Calculated properties

Q: What does r2SCAN give for a BeCd2SeTe2(100) slab (I-4m2, no. 119) (10.6 Å film)?
A: The E_surf is 0.32 J/m^2.

Q: What does r2SCAN give for a silicon dopant on a gallium site (SiGa) (site 2 of 7) in As3Ga7InP5 (Pm, no. 6) (1 in 28) (remark: doubtful)?
A: The energy of substitution is 1.56 eV.